- Cd₂HgZn₂S₅ (#160): HSE06 hybrid DFT electron effective mass 0.16 m_e
- Ca2ZrMnO6 (Fm-3m): SCAN (remark: not the ground state) maximum atom-resolved spin moment 2.655 Bohr magnetons